DFT results

Q: What does DFT-LDA give for a (001) surface slab of La<sub>4</sub>GeSb (about 9 Å thick (on the ordered crystal's own axes), with As for the outermost Sb)?
A: The vacuum work function is 3.5 eV.

Task: estimate the DFT (PBEsol) result for the (110) surface of Y8IrZn2 (C2/m) (4.8 Å film).
Answer: vacuum work function 2.9 eV

Q: What does HSE06 hybrid DFT give for a (110)-oriented tetragonal Nb<sub>2</sub>MoZn surface (P4/mmm) (6.9 Å film)?
A: The vacuum work function is 4.7 eV.

Task: estimate the DFT (PBEsol) result for a (11-20)-oriented rhombohedral BaIrGa<sub>2</sub> surface (R-3m) (8.6 Å film).
Answer: vacuum work function 3.4 eV

Task: estimate the HSE03 result for the (110) surface of MnCo5 (P4/mmm) (5.2 Å film) (remark: doubtful).
Answer: vacuum work function 4.2 eV

Task: estimate the DFT (PBEsol) result for the (100) surface of SrAu2ZnSn (I-4m2) (6.6 Å film).
Answer: vacuum work function 3.8 eV

Q: What does HSE06 hybrid DFT give for a (010)-oriented orthorhombic ScWO<sub>4</sub> surface (Cmmm) (10.4 Å film) (remark: doubtful)?
A: The vacuum work function is 4.2 eV.

Task: estimate the HSE12s+SOC result for a (10-10)-oriented rhombohedral La<sub>2</sub>Sc surface (R32) (7.1 Å film).
Answer: vacuum work function 2.8 eV

Q: What does DFT (PBEsol) give for a (11-20) film of PdNi (about 8 Å thick)?
A: The vacuum work function is 4.8 eV.

Q: What does HSE06 hybrid DFT give for a (111)-oriented cubic Mn<sub>2</sub>Rh<sub>6</sub>B surface (Fm-3m) (17.9 Å film)?
A: The vacuum work function is 4.6 eV.

Q: What does HSE06 hybrid DFT give for a (101)-oriented tetragonal Ir<sub>2</sub>PdGa<sub>3</sub> surface (P4/mmm) (11.2 Å film)?
A: The vacuum work function is 4.1 eV.

Q: What does DFT-LDA give for a (110)-oriented tetragonal YAg<sub>2</sub>Al<sub>2</sub> surface (P4/nmm) (8.5 Å film)?
A: The vacuum work function is 4.3 eV.

Task: estimate the r2SCAN+D3(BJ) result for a (11-20)-oriented trigonal ZrTaCSn surface (P-3m1) (8.2 Å film).
Answer: vacuum work function 3.8 eV

Q: What does r2SCAN meta-GGA give for the (11-20) surface of InAl2 (P-3m1) (4.5 Å film)?
A: The vacuum work function is 4.3 eV.

Task: estimate the r2SCAN meta-GGA result for a (101)-oriented tetragonal Y<sub>5</sub>PdIn<sub>4</sub> surface (P4/mmm) (13.8 Å film).
Answer: vacuum work function 3.6 eV

Q: What does DFT (PBEsol) give for a (101)-oriented tetragonal Nb<sub>5</sub>Ir<sub>4</sub>Rh surface (P4/mmm) (11.2 Å film)?
A: The vacuum work function is 4.3 eV.